When a silicon dangling bond backed by two Si and one Ge near the interface of HfO₂/SiO₂ on Si₀.₅Ge₀.₅(001) biaxially strained to Si (0.6 Å into the Si0.5Ge0.5 from interface 4, the lower (001) face of Si0.5Ge0.5 against SiO2, total charge +1, reaction: Si-H + H on an anion → bare Si + H2) is calculated with HISS + transition-state theory with a kT/h prefactor (remark: one path at one site in one model; the reactants have a lower arrangement; the same calculation in HSE06 missed its lab check), the log10 of the ZPE-corrected forward rate constant in s⁻¹ at 125 °C is -2.5 and the log10 of the ZPE-corrected forward rate constant in s⁻¹ at 400 °C is 4.0.

We ran HSE06 on an interstitial Mn atom adjacent to Au on a lattice site in diamond cubic Si (Fd3̄m) (charge +1, spin 3/2, about C3v symmetry, nucleus: Si with 4 Si at 2.35 to 2.37 Å, 6.08 Å from the atom with the most spin, mean of 6 alike) (remark: may be spin-contaminated; sensitive to the k-mesh; the isotropic part lacks core polarization) and found that its isotropic part of the ²⁹Si hyperfine tensor is 4.79 MHz and its silicon-29 dipolar hyperfine coupling constant (A∥ − A_iso)/2 is 1.26 MHz.

We ran RPBE on r2SCAN geometries on migration of the Co interstitial in HfC (Fm3̄m) (remark: not checked against measurements) and found that its barrier to long-range 3D migration is 0.80 eV and its transition-state solution energy of Co, highest saddle, vs. elemental bulk Co is 6.48 eV.

When the reaction N-H* + Mn(iPr-amd)2 → N-Mn(iPr-amd)* + HiPr-amd (first ligand exchange; iPr-amd = N,N'-diisopropylacetamidinato) on β-Si₃N₄(0001) surface with 6.0 NH₂/nm² and 6.0 NH/nm² (1.50 nm² surface cell) is calculated with rev-vdW-DF2//r2SCAN+rVV10 (remark: r2SCAN+rVV10 missed its lab check on barriers; a higher saddle may lie on the way), the E_a from the adsorbed state is 0.47 eV, the E_TS relative to separated reactants is -0.23 eV, the E_b,rev referenced to the adsorbed products is 0.18 eV and the maximum uphill energy along the full pathway through desorption, from any state to any later one is 1.05 eV.

We ran PBEsol on HSE06 geometries on Al on Si's site next to N on O's site in Si2N2O (Cmc21) (charge 0, spin 1, about C1 symmetry, nucleus: N with 2 Si at 1.69 Å and 1 Al at 1.79 Å, 2.89 Å from the atom with the most spin, mean of 2 alike) (remark: the sign means little, as η is near 1) and found that its quadrupolar coupling constant C_Q for nitrogen-14 is -1.04 MHz.

We ran ωB97X-D3(BJ) on the gas-phase ligand exchange Ni(tmeda)Cl2 + Al(C2H5)3 → Ni(tmeda)(C2H5)Cl + Al(C2H5)2Cl (tmeda: tetramethylethylenediamine) (remark: a ground state's spin is unsure) and found that its new Ni–C bond length in the first product is 1.99 Å, its Mayer bond order of the new Ni-C bond in the first product is 0.94 and its q_Hirshfeld(Ni) in product 1 is 0.24 e.

When an In atom (bonded to 6 O; 3.70 Å from the defect) at an O vacancy holding two H (charge +2; as one H on metal and a hydroxyl; the missing O was bonded to 3 In; nearest metals In at 2.2 Å, In at 2.3 Å, In at 2.4 Å, In at 3.2 Å and In at 3.2 Å) in amorphous In2O3 is calculated with r2SCAN (remark: not checked against measurements; a learned potential made the glass; without the cell's charged background, about 0.2 eV higher per unit of positive charge; with the core hole its sign may differ), the initial-state chemical shift of the In 1s binding energy from its mean in the defect-free film is -0.36 eV and the defect-induced initial-state shift in the In 1s binding energy of the same atom is 0.13 eV.

When the reaction Ir(MeCp)(chd)* → Ir(cyclo[C(CH2)CHCHCHCH])(chd)* + H* on Ir(111) precovered with 5.6 CO per nm² (1.61 nm² cell, chd: 1,3-cyclohexadiene) is calculated with rev-vdW-DF2, the C-H bond length in the transition state (breaking bond) is 1.46 Å, the rigid-slab imaginary frequency at the first-order saddle point, given as a positive number is 834 cm-1, the net adsorbate charge at the transition state from Bader analysis is 0.42 e and the E_ZPE(TS) − E_ZPE(IS) is -0.14 eV.

We ran HSE06 on Zn incorporated on the Ti sublattice in rutile (TiO₂) and found that its nearest-neighbor Zn-O distance (charge state 0) is 1.97 Å and its displacement of Zn from the lattice site in charge state 0 is 0.21 Å.

We ran r2SCAN on Br incorporated on the O sublattice in monoclinic Ga₂O₃ (charge state +1, on the three-coordinate oxygen site next to two octahedrally coordinated gallium atoms) and found that its on-site IFC of Br (softest axis) is 8.5 eV/Å², its Br self-force constant in the principal direction of intermediate stiffness is 10.2 eV/Å² and its on-site force constant of Br along the stiffest direction is 16.6 eV/Å².

We ran LAK with a full core hole on r2SCAN geometries on an O atom (neighbours In at 2.11 Å (which has 5 O), In at 2.16 Å (5 O), In at 2.19 Å (6 O), In at 2.31 Å (6 O); 2.42 Å from the defect) at an O vacancy (charge 0; the missing O was bonded to 4 In; nearest metals In at 2.0 Å, In at 2.0 Å, In at 2.5 Å, In at 2.6 Å and In at 3.3 Å) in indium zinc oxide (amorphous, 2 In per 1 Zn) (remark: such values missed their lab check; a learned potential made the glass; it may ionize in a larger cell; includes a lasting rearrangement of the glass) and found that its O K-edge absorption onset shift relative to the same atom without the defect is -0.35 eV and its O K-edge absorption centroid shift relative to the same atom without the defect is -0.18 eV.

We ran ωB97X-D3(BJ) on the transition state of the gas-phase oxidative addition Ru(cymene) + H2S → RuH(cymene)(SH) (triplet path; cymene: p-cymene) and found that its d(S–H) of the breaking bond is 1.38 Å, its Mayer bond order (MBO) of the S–H bond being broken is 0.86, its r(Ru–S) for the bond being formed is 2.41 Å, its Mayer bond index for the forming Ru-S bond is 0.56, its r(Ru–H) for the bond being formed is 2.21 Å and its Mayer bond index for the forming Ru-H bond is 0.11.

When perovskite SrZrO₃ with 1 substitutional Y_Zr and 1 interstitial H in 8 formula units (most favorable arrangement found, P1 symmetry, no external stress) is calculated with r2SCAN+rVV10 (remark: not checked against measurements), the VBM O fraction is 0.86, the VBM Y fraction is 0.10, the Zr contribution to the conduction band minimum is 0.86, the Sr contribution to the conduction band minimum is 0.08 and the O contribution to the conduction band minimum is 0.06.

We ran r2SCAN on Cr at the coincidence interface of Cu(111) with Ta-terminated WC-type TaN(0001) (most stable site, one solute atom per 0.66 nm², matched at 4:3 surface cells, rotated by 30°, TaN strained by -0.6% and -0.6%) (remark: an idealized interface, with no sites tried inside the TaN) and found that its minimum Cr-Cu distance from the solute is 2.41 Å, its minimum Cr-Ta distance from the solute is 2.56 Å, its net atomic charge of the Cr solute (Bader) is 0.57 e, its Hirshfeld-projected local moment on the Cr impurity atom is 3.11 μ_B and its Voronoi cell volume of the Cr solute is 13.1 Å3.

When Ga-site Sn in the core of the 90° Ga-core Shockley partial in GaAs (F4̄3m) (Burgers vector 1/6⟨112⟩, line along ⟨110⟩, glide plane (111), core structure: glide set, with the double-period reconstruction, one defect per 16.0 Å of line) is calculated with HSE06 on r2SCAN geometries (remark: the same calculation in r2SCAN missed its lab check in Si; includes the potential of a charged line, which depends on the cell), the binding energy to the dislocation in charge state +1 (positive = attractive) is 0.81 eV.

When an N atom (bonded to 1 Al at 1.89 Å and 3 Ga at 1.93 to 1.98 Å; 3.9 Å from the defect's centre; 1.4 Å into the Al0.25Ga0.75N from the interface at the metal face (0001) of Al0.25Ga0.75N) at interstitial H (charge -1; 2.6 Å into the Al0.25Ga0.75N from the interface at the metal face (0001) of Al0.25Ga0.75N) in a stack of Si₃N₄/Al₀.₂₅Ga₀.₇₅N stack with interfaces on the polar Al₀.₂₅Ga₀.₇₅N faces is calculated with r2SCAN ΔSCF on HSE06 geometries (remark: atoms' shifts narrowly missed their lab check; one small model of the interface), the defect-induced shift in the N 1s binding energy of the same atom is -0.33 eV.

When palladium atoms randomly occupying aluminum lattice sites in Al₃Sc (Pm3̄m) (c = 2.9/100 per lattice site, or 4% relative to Al sites only, static ions, directional average) is calculated with PBEsol + Kubo-Greenwood, the ρ_0 is 29.9 μΩ-cm and the residual electrical resistivity normalized by defect concentration is 10 μΩ cm per % of sites.

We ran HSE06 on an ordinary Si-O bond near the interface of HfO₂ with Si(001) (0.1 Å into the Si from interface 2, the lower (001) face of Si against HfO2, total charge 0, reaction: Si-O + H2 → Si-H + H-O) (remark: one path at one site in one model; not checked against measurements) and found that its E_IS − E(site⁰) − E(H₂, gas) is 0.27 eV and its energy at the top of the minimum-energy path relative to the unreacted neutral site and isolated H₂ is 2.62 eV.

We ran LDA on r2SCAN+rVV10 geometries on a free-standing (011) film of 12 cation layers cut from polar orthorhombic (Pca21) HfO2 (polar axis c, 1×2 cell, with 1 × (O²⁻ added on the positive face and O²⁻ taken off on the negative face) per 74 Å² cell) (remark: not checked against measurements; the bare film is only metastable) and found that its energy of the modified slab minus that of the bare slab, per pair of charges added to the faces is -2.760 eV.

We ran harmonic transition-state theory on RPBE//rev-vdW-DF2 on chlorine loss from adsorbed SiH₂Cl₂ (SiH₂Cl₂* → SiH₂Cl* + Cl*) on the Si-terminated C54-TiSi₂(111) slab carrying 3.7 preadsorbed N(CH₃)₂/nm² (surface cell area 1.36 nm²) (remark: the layer rearranges into a higher form than its reference, and a lower one may exist; any barrier to entering the layer is left out) and found that its log10 of the reactive sticking coefficient at 300 °C, neglecting site blocking by the layer is -21.8.

When the reaction Rh(C2H4)(Cp)* → Rh(C2H4)* + (Cp)* on Rh(211) is calculated with harmonic transition-state theory on r2SCAN+rVV10//rev-vdW-DF2 (remark: the same calculation in rev-vdW-DF2 missed its lab check on barriers; an adsorbate's ring lies on the surface, and has nearly left its metal; no saddle, as the path falls straight to the products; the slab's lower magnetic state isn't used), the decadic logarithm of the forward rate coefficient in s⁻¹ at 200 °C is 12.5, the decadic logarithm of the forward rate coefficient in s⁻¹ at 300 °C is 12.5 and the decadic logarithm of the forward rate coefficient in s⁻¹ at 400 °C is 12.6.

We ran r2SCAN on a Zn atom (bonded to 4 O; to 5 O without the defect; 3.26 Å from the defect) at interstitial H (charge +1; as a hydroxyl; nearest metals Ga at 2.3 Å, Ga at 2.4 Å, Zn at 2.5 Å, Zn at 2.6 Å and Ga at 3.1 Å) in amorphous In-Ga-Zn oxide (In:Ga:Zn = 1:4:1) (remark: not checked against measurements; a learned potential made the glass; without the cell's charged background, about 0.2 eV higher per unit of positive charge; with the core hole its sign may differ) and found that its initial-state chemical shift of the Zn 1s binding energy from its mean in the defect-free film is 0.33 eV and its defect-induced initial-state shift in the Zn 1s binding energy of the same atom is 0.31 eV.

We ran r2SCAN+rVV10 on an anatase cell of 16 TiO₂ units with 1 of its titanium atoms replaced by cerium (stress-free, space group C2, the ideal anatase cell's axes a ≤ b) (remark: this method missed its lab check; the cell is polar, so this may be a frozen ferroelectric's response) and found that its relative weight of the soft mode in the phonon part of the permittivity (E ∥ c) is 0.17.

When substitutionally Ge-doped MgZnO₂ (Pmc21), Ge_Zn on 3.12% of the Zn sites, 6.6×10²⁰ cm⁻³ (ordered alloy host, neutral dopants in a periodic supercell, lattice fixed at undoped r2SCAN values, C_s site, without spin-orbit coupling) is calculated with LAK on r2SCAN geometries (remark: not checked against measurements; another form is close in energy, and other methods may prefer it), the computed mean position of the second-lowest impurity band in the band gap with respect to the valence band top is 1.66 eV, the computed lower edge of the second-lowest in-gap impurity band relative to the valence band maximum is 1.58 eV, the computed upper edge of the second-lowest dopant-induced band in the band gap above the valence-band maximum is 1.68 eV, the filling of the second-lowest impurity band in the gap is 100 %, the second-lowest in-gap impurity-band weight on Ge is 25 % and the germanium-neighbour weight of the 2nd-lowest impurity band in the gap is 52 %.